| Crystal | System | Theory | Peak kinetic energy of the most energetic secondary recoil for a primary recoil of 39.1 eV [eV] | Peak kinetic energy of the most energetic secondary recoil for a primary recoil of 42.8 eV [eV] |
|---|---|---|---|---|
| trisilicon tetranitride | Si PKA, β-Si3N4 structure, bonded to 4 N, 182-atom cell at 0 K, kicked about 3° off [11-20], 25° from pointing at a bonded neighbour, on a line that passes 0.7 Å from the N atom 1.6 Å ahead | r2SCAN molecular dynamics | 13.4 | 14.7 |